Simulation summary

With r2SCAN meta-GGA, we obtain for Al9Co2(11-1) surface [P2_1/c, monoclinic] (no spin) a specific surface energy of 1.48 J/m^2.

With r2SCAN meta-GGA, we obtain for Bi2Ag3Cs3(0001) surface [R-3m, rhombohedral] (remark: may be polar) a specific surface energy of 0.28 J/m^2.

With r2SCAN meta-GGA, we obtain for the (101) surface of Be8AlSn7As16 [I-4] a specific surface energy of 0.85 J/m^2.

With r2SCAN meta-GGA, we obtain for Ti2CaBaO6(120) surface [Amm2, orthorhombic] a specific surface energy of 1.21 J/m^2.

With r2SCAN+rVV10, we obtain for HgMgO2(01-12) surface [R-3m, rhombohedral] a specific surface energy of 0.70 J/m^2.

Calculations on AlEr4S2(130) surface [Cmcm, orthorhombic] with r2SCAN meta-GGA yield a specific surface energy of 0.95 J/m^2.

Calculations on hexagonal delafossite copper scandium oxide(10-10) surface with r2SCAN meta-GGA yield a specific surface energy of 0.91 J/m^2.

Calculations on Nb8Ga7BO32(11-1) surface [Cm, monoclinic] with r2SCAN meta-GGA yield a specific surface energy of 0.93 J/m^2.

Calculations on Al2Mo3Nb3(13-41) surface [R32, rhombohedral] with r2SCAN meta-GGA yield a specific surface energy of 2.66 J/m^2.

With r2SCAN meta-GGA, we obtain for Y5Si2As2(001) surface [Cmce, orthorhombic] a specific surface energy of 1.15 J/m^2.

With r2SCAN meta-GGA, we obtain for CdCa17Sr9O27(02-21) surface [R3m, rhombohedral] (remark: may be polar) a specific surface energy of 1.60 J/m^2.

Calculations on Tl3CsSe2(401) surface [C2/m, monoclinic] with r2SCAN meta-GGA yield a specific surface energy of 0.15 J/m^2.

Calculations on Ti3GeO8(110) surface [C222, orthorhombic] with r2SCAN meta-GGA yield a specific surface energy of 1.02 J/m^2.

Calculations on the (103) surface of La2Ni4SnSb3 [P-4m2] (no spin) with r2SCAN meta-GGA yield a specific surface energy of 1.00 J/m^2.

Calculations on the (111) surface of Sr16Ge15NbO48 [Fm-3m] with r2SCAN meta-GGA yield a specific surface energy of 1.39 J/m^2.

Calculations on Mo3CsCl7(2-1-12) surface [P-31c, trigonal] with r2SCAN+rVV10 yield a specific surface energy of 0.22 J/m^2.